DFT results

According to B3LYP-D4/C-PCM with no outer waters, [MoO₂(C₄H₃O₆)(OH)(H₂O)]²⁻(aq) (distorted octahedral, singlet, ligand bound by 1 alcohol O and 1 carboxyl O, protonated at alcohol O; ligand, in any protonation state: L-tartrate) has a bond length from Mo to the ligand's alcohol O of 1.939 Å, a bond length from Mo to the ligand's carboxyl O of 2.199 Å, a bond length from Mo to oxo of 1.718 Å, a bond length from Mo to hydroxide of 1.933 Å and a bond length from Mo to water of 2.489 Å.